We ran EAM (force field) on intermetallic CuPt3Al8 in Pm-3m and found that its C11 is 114.1 GPa, its C12 is 83.14 GPa and its C44 is -12.24 GPa.

We ran r2SCANh on FrOsF6 in R-3m (-2% biaxial strain in the (10-10) plane) and found that its atomic volume is 19 A^3/atom.